Calculated properties

rev-vdW-DF2 gives hexagonal GeI2 [P63mc, #186] an average electron effective mass of 0.31 m_0.